Simulation summary

We ran DFT (PBEsol) on bcc W bicrystal containing interstitial C at an asymmetric Σ75 boundary, (3 -4 0)∥(2 -11 10), misoriented by 52.2° (site no. 2 of 135 in order of increasing energy from a machine-learning potential, 0.66 solutes per nm²) (remark: not checked against measurements) and found that its energy of segregation from the most favorable bulk W site (negative for exothermic segregation) is -2.77 eV.